Simulation summary

At the HSE06 + SOC level, hole carriers in ordered Ba0.5Sr0.5HfO3 (I-42m) shows a maximum PF/τ at room temperature of 31 ×10¹⁰ W/(m K² s), a maximum PF/τ at 600 K of 57 ×10¹⁰ W/(m K² s) and a maximum PF/τ at 900 K of 69 ×10¹⁰ W/(m K² s). At the HSE06 + SOC level, electrons in IrGa3 (P42/mnm) shows a maximum PF/τ at room temperature of 8.3 ×10¹⁰ W/(m K² s), a maximum PF/τ at 600 K of 27 ×10¹⁰ W/(m K² s) and a maximum PF/τ at 900 K of 51 ×10¹⁰ W/(m K² s).